Computed values

compound & symmetry & system & method & remark & result \\
\hline
α-quartz SiO2 & P3221 & As on Si's site, charge 0, spin 1/2, about C2 symmetry, nucleus: O with 1 Si at 1.63 Å and 1 As at 1.74 Å, 1.74 Å from the atom with the most spin, mean of 2 alike & r2SCAN on HSE06 geometries & this charge is never the stable one; in a test radical the isotropic part was over 25% off the all-electron value & isotropic part of the ¹⁷O hyperfine tensor -26.3 MHz; anisotropic part b of the ¹⁷O hyperfine interaction (A∥ = a_iso + 2b) -7.63 MHz \\
clean Mo(110) & - & inhibitor layer of pyrrole (bound by pyrrole → C4H4N* + ½ H2), simulation cell cross-section 1.54 nm² & r2SCAN+rVV10 & this method missed its lab check on layers' densities and losses; the full layer is unfavourable at 200 °C and 100 Pa & full-layer coverage, until sites run out or further molecules gain over 2.0 eV less than the first 4.6 molecules per nm² \\
reaction Si(CH3)3(N(C(CH3)(NCH3))(CH3))* → Si(CH3)2(N(C(CH3)(NCH3))(CH3))* + CH3* on Ir(111) & - & - & RPBE//rev-vdW-DF2 & the reactant is unbound in this method, so this means little & barrier height from the adsorbed reactant to the transition state 0.98 eV \\
unpassivated silicon (100) in the p(2×2) tilted-dimer structure & - & N atom (bonded to 2 C and Sn; N-C 1.44 to 1.46 Å, N-Sn 2.06 Å; one of 2 alike) of intact adsorbed Sn(NMe2)4, adsorption density 0.85 nm⁻² & r2SCAN+rVV10 & at best metastable, as a reacted form is lower & vertical offset Δz from the highest non-H atom of the pre-adsorption surface 2.7 Å \\
oxidation of the Ge–H bond in the SiGe cluster model Ge(GeH3)2(SiH3)–H by H2O2 in aqueous solution & - & one-step oxidation, [etchant] = 1 M, 3 extra explicit H2O & B3LYP-D4/C-PCM & this method missed its lab check; B3LYP-D4 and ωB97M-V disagree, so the saddle may be misplaced; ωB97M-V's barriers for Ge and SiGe are far above those from measured etch rates & Gibbs free energy increase at 25 °C between the two points that define the ωB97M-V barrier 112.6 kJ/mol \\
amorphous In-Ga oxide (In:Ga = 1:5) & - & Ga atom (bonded to 5 O; 3.23 Å from the defect) at interstitial H (charge -1; as H on metal; nearest metals Ga at 1.7 Å, In at 2.0 Å, Ga at 3.1 Å, Ga at 3.2 Å and Ga at 3.2 Å) & LAK on r2SCAN geometries & such values missed their lab check; a learned potential made the glass; usually not the lowest form at this charge; includes a lasting rearrangement of the glass & ⁷¹Ga quadrupole coupling C_Q (eQV_zz/h) -19.7 MHz \\
Σ11 (113)[1-10] symmetric tilt grain boundary in CsCl-type NiAl & - & - & GGA-PBEsol & not checked against measurements & work of separation 3.71 J/m² \\
gas-phase DEA reaction Hf(O)H + e⁻ → HfO⁻ + H & - & - & r2SCAN-D4//ωB97X-D3(BJ) & not checked against measurements & thermochemical reaction threshold ΔE(0 K) 1.68 eV \\
low-density a-InGaZnO4 (ρ = 5.53 g/cm³) & - & O atom (neighbours Ga at 1.87 Å (which has 4 O), Ga at 2.04 Å (4 O), In at 2.16 Å (4 O); 1.81 Å from the defect) at an O vacancy (charge +2; the missing O was bonded to 3 In and 1 Ga; nearest metals Ga at 2.1 Å, In at 2.3 Å, In at 2.6 Å, In at 2.6 Å and Ga at 3.3 Å) & r2SCAN with a full core hole & such values missed their lab check; a learned potential made the glass; includes a lasting rearrangement of the glass & O K-edge absorption onset shift relative to the same atom without the defect -0.18 eV; shift in the center of gravity of the O K-edge absorption relative to the same atom without the defect -0.41 eV \\
β-Si3N4(0001) surface terminated with 6.0 NH2 and 6.0 NH per nm² & - & band of the rock of NH2 bonded to Si (4 modes per cell) at the reacting site before the step N-H* + SiMe3(NMe2) → N-SiMe2(NMe2)* + CH4, supercell cross-section 1.5 nm² & GGA-PBEsol & not checked against measurements; rough, from few k-points & sum of the two in-plane components of the infrared intensity per cell 390 km/mol \\
clean Ru(0001) & - & reaction Ru(tmm)(CO)3 → Ru(tmm)(CO)3* (between the inhibitors; Ru(tmm)(CO)3 = tricarbonyl(trimethylenemethane)ruthenium) at a full inhibitor layer of pivalic acid (bound by tBuCOOH → C5H9O2* + ½ H2; 3.8 per nm²), less one molecule per cell,, simulation cell cross-section 1.57 nm² & rev-vdW-DF2//r2SCAN+rVV10 & not checked against measurements; the inhibitors move aside, over an unknown barrier; the top may be a constrained point on the way into the layer & ΔE‡ relative to the separated reactants 0.29 eV; activation energy from the adsorbed state 0.72 eV \\
Al on the Hf sublattice paired with a missing O atom at the 180° ferroelectric domain wall on (010) in polar orthorhombic (Pca2₁) HfO2 & - & wall: tetragonal pattern retained and polar layers in register, charge: +1, defect positions: (0, 0, 0) and (0.25, -0.25, -0.25) in nonpolar parent cell, site: O (CN 3), wall area per complex: 53 Å² & PBEsol on r2SCAN+rVV10 geometries & not checked against measurements; uncorrected for its images' field, which can attract the wall & defect binding energy at the domain wall, where positive values favour binding 0.291 eV; magnitude of ΔE between the domains on either side of the wall 0.037 eV \\
OSG network (SiCOH) of composition Si22C22O33H66 with as many CH3 groups as silicon atoms & - & one HCl molecule, bottleneck of one cell, d(center–nearest atom) = 1.46 Å in the unperturbed host, guest–host d_min = 2.29 Å for H···H & transition-state theory on r2SCAN+rVV10 & not checked against measurements; the glass is a bond-switching model; the top is approximate, as no saddle converged; uncertain by an order of magnitude or more; a real film may be far more permeable & log₁₀[P/(mol m⁻¹ s⁻¹ Pa⁻¹)] (that cell, dilute gas, 200 °C) -15.3; log₁₀[P/(mol m⁻¹ s⁻¹ Pa⁻¹)] (that cell, dilute gas, 400 °C) -15.0 \\
clean W(110) & - & reaction Mo(NtBu)2(NMe2)2 → Mo(NtBu)2(NMe2)* + NMe2* (Mo(NtBu)2(NMe2)2 = bis(tert-butylimido)bis(dimethylamido)molybdenum) at a full inhibitor layer of acetic acid (bound by AcOH → C2H3O2* + ½ H2; 7.4 per nm²), simulation cell cross-section 1.48 nm² & optB88-vdW//r2SCAN+rVV10 & not checked against measurements; from a constrained structure, not a true saddle; the inhibitors move aside, over an unknown barrier & ΔE‡ relative to the separated reactants 6.67 eV; activation energy from the adsorbed state 7.57 eV; change in transition-state energy on inhibition, inhibited minus uninhibited, most favourable site on each surface 11.46 eV \\
gas-phase reaction SiCl3OCH3 → SiCl3OCH2 + H & - & - & ωB97M-V//PBE0-D3(BJ) & not checked against measurements & ΔrH(298 K) 411.9 kJ/mol \\
freestanding (001)-oriented antipolar Pbca HfO2 thin film with a thickness of 4 cation layers & - & clean slab, indexed to a 10.0 × 5.2 × 5.0 Å bulk cell & one-shot HSE06 on r2SCAN+rVV10 orbitals and geometries & not checked against measurements & surface energy per unit area (mean of both faces) 1.7 J/m²; energy with respect to the bulk monoclinic (P21/c) phase 766.2 meV per cation; parent-crystal ΔE vs. bulk monoclinic (P21/c) 56.9 meV per cation \\
gaseous ZrMeCl & - & name: chloro(methyl)zirconium & CCSD(T)//ωB97X-D3(BJ) & not checked against measurements; a ground state's spin is unsure & IP_ad 6.66 eV; vertical EA 1.07 eV; EA_adiab 1.22 eV \\
gaseous WOCl4(PMe3)⁺ & - & doublet, in loosely held pieces, cation of: tetrachlorooxo(trimethylphosphine)tungsten & ωB97X-D3(BJ) & - & Hirshfeld partial charge on tungsten 0.70 e; Hirshfeld partial charge on oxygen -0.21 e; lowest Hirshfeld partial charge on any Cl atom -0.11 e; most positive Hirshfeld charge on a single Cl atom -0.03 e; integrated spin density on the W atom (Hirshfeld partitioning) 0.01; integrated spin density on the O atom (Hirshfeld partitioning) 0.00 \\
the aqueous cleavage of the Ge-Si bond of Ge(SiH3)3-SiH3 (a cluster model of SiGe) by water & - & 3 further explicit waters, in pure water, direct path with no adduct & ωB97M-V/SMD//B3LYP-D4 & this method missed its lab check & Gibbs energy change ΔG for forming the prereaction complex from the separated reactants at 25 °C 23.8 kJ/mol; relative free energy of the TS (Ge-O formation, Ge-Si cleavage and H transfer, separated reactants = 0, 25 °C) 210.8 kJ/mol; Gibbs free energy of the product complex relative to the separated reactants at 25 °C 40.9 kJ/mol \\
RuAl & Pm-3m, No. 221 & Zr substituting for Al at the unstable stacking fault for [001] slip on the (110) plane & r²SCAN & not checked against measurements; the reference site may not be converged; this method probably overstates the magnetism; the straight path's top, though a path that relaxes sideways is lower & segregation energy at the site closest to the fault plane (negative = bound) 0.271 eV; segregation energy at the lowest-energy site near the fault (negative = bound) -0.021 eV \\
SiHCl3/m-ZrO2(-111) (clean surface) & - & coverage 0.75 per nm², reacted: split into SiHCl2 (on O and Zr) and Cl (on Zr), 1 Si-Cl bond opened & HSE06-D3//r2SCAN+rVV10 & not checked against measurements; other products may be lower & reactive adsorption energy from the gas (negative if exothermic) -3.08 eV \\
amorphous In-Zn mixed oxide with a molar In-to-Zn ratio of 1:3 & - & O atom (bonded to 1 In and 2 Zn; to 1 In and 3 Zn without the defect; 3.29 Å from the defect) at interstitial H (charge -1; as a hydroxyl; nearest metals Zn at 2.3 Å, Zn at 2.3 Å, Zn at 2.4 Å, Zn at 2.5 Å and Zn at 2.7 Å) & LAK on r2SCAN geometries & such values missed their lab check; a learned potential made the glass; it may ionize in a larger cell; metals trap two of the electrons, and in HSE06 such forms are almost never as stable as charge +1; includes a lasting rearrangement of the glass & ¹⁷O C_Q 4.08 MHz \\
Mg/Hf co-doped rocksalt GaN with 4.17% Mg and 4.17% Hf on the cation sites & - & zero external stress, random alloy modelled by one Ga44Mg2Hf2N48 SQS & r2SCAN+rVV10 & - & cell volume normalised by the number of cation sites 18.98 Å³ \\
gaseous SnCl3(NEtMe) & - & name: trichloro(ethylmethylamido)tin & binary-encounter-Bethe (BEB) theory on Hartree-Fock orbitals with an ωB97M-V threshold & not checked against measurements & Maxwellian electron-impact ionization rate coefficient at Te = 2 eV 3.9e-16 m³/s; Maxwellian electron-impact ionization rate coefficient at Te = 3 eV 3.5e-15 m³/s; Maxwellian electron-impact ionization rate coefficient at Te = 5 eV 2.5e-14 m³/s; Maxwellian electron-impact ionization rate coefficient at Te = 10 eV 1.4e-13 m³/s \\